Computed values

[MACE-MPA-0 (machine-learned potential)] Co2NiSn4 (R-3m), on the lattice of Co2AgSn4: frequency of the lowest Γ-point optical mode (negative values denote imaginary frequencies) = 72.19 cm^-1
[Hartree-Fock] KLiO (Cmce): frequency of the lowest Γ-point optical mode (negative values denote imaginary frequencies) = 30.92 cm^-1
[r2SCAN] GaGeSb (R-3m) (remark: metallic, and in good metals electrons carry most of the heat; the lattice part leaves out scattering by electrons, so may be too high): frequency of the lowest Γ-point optical mode (negative values denote imaginary frequencies) = 43.75 cm^-1, mean κ_lat (T = 300 K) = 21.98 W/mK, κ_L (⊥ c, 300 K) = 23.38 W/mK, lattice thermal conductivity in the c direction at 300 K = 19.19 W/mK, isotopically pure lattice thermal conductivity κ_pure at 300 K, averaged over x, y and z = 23.02 W/mK
[r2SCAN] WRu4Al3 (I4/mmm), -2.25% uniaxial strain along [100]: frequency of the lowest Γ-point optical mode (negative values denote imaginary frequencies) = 139.8 cm^-1
[HSE06] Cr3Si-type V3Pt, +1.5% uniaxial strain along [110], other dimensions held: frequency of the lowest Γ-point optical mode (negative values denote imaginary frequencies) = 114.5 cm^-1
[PBEsol] CdAg6Al (P4/mmm): frequency of the lowest Γ-point optical mode (negative values denote imaginary frequencies) = 69.46 cm^-1, phonon-induced electrical resistivity parallel to the basal plane at 300 K = 5.606 uOhm cm, e-ph resistivity at 300 K (I ∥ c) = 5.074 uOhm cm, EPC constant λ = 0.291, average distance an electron travels between collisions at 300 K = 18.33 nm
[AM05] CsCl-type PdAl, +2.25% shear strain between [110] and [001]: frequency of the lowest Γ-point optical mode (negative values denote imaginary frequencies) = 229.7 cm^-1
[r2SCAN] C15 NbCo2 (Fd-3m), +1% biaxial strain in the (001) plane: frequency of the lowest Γ-point optical mode (negative values denote imaginary frequencies) = -78.64 cm^-1
[PBEsol] magnesium orthosilicate (Fd-3m), -1.2% biaxial strain in the (001) plane: frequency of the lowest Γ-point optical mode (negative values denote imaginary frequencies) = 197.8 cm^-1, average high-frequency dielectric constant = 3.103, n_avg (long-wavelength limit, mean over directions) = 1.761, birefringence n_∥ − n_⊥ relative to the optic axis = 0.009 [observed: unstrained Mg2SiO4 (forsterite, Pnma): size of the birefringence 0.035 (at 589 nm, gamma minus alpha); unstrained Mg2SiO4 (olivine): refractive index 1.651 (at 589 nm, mean index)]
[rVV10] Hf2TiS6 (P-3m1), +2% biaxial strain in the (0001) plane, other dimensions held: frequency of the lowest Γ-point optical mode (negative values denote imaginary frequencies) = -106.1 cm^-1
[HSE12s] KBiF4 (I41/amd): frequency of the lowest Γ-point optical mode (negative values denote imaginary frequencies) = -121.1 cm^-1
[PBEsol] TiPdGe (F-43m), +1.5% biaxial strain in the (110) plane, other dimensions held: frequency of the lowest Γ-point optical mode (negative values denote imaginary frequencies) = 194.9 cm^-1
[r2SCAN] MgAg2SiS4 (I-4): frequency of the lowest Γ-point optical mode (negative values denote imaginary frequencies) = 31.79 cm^-1, average high-frequency dielectric constant = 5.243, n_avg (long-wavelength limit, mean over directions) = 2.290, birefringence n_∥ − n_⊥ relative to the optic axis = -0.076
[MACE-MPA-0 (machine-learned potential)] LaNiSi2 (R-3m), on the lattice of SrNiSi2: frequency of the lowest Γ-point optical mode (negative values denote imaginary frequencies) = 117.7 cm^-1
[HSE06] wurtzite indium phosphide (P63mc): frequency of the lowest Γ-point optical mode (negative values denote imaginary frequencies) = 55.94 cm^-1
[Stillinger-Weber (force field)] ordered Cd0.8Zn0.2S0.2Se0.8 (R3m): frequency of the lowest Γ-point optical mode (negative values denote imaginary frequencies) = 40.40 cm^-1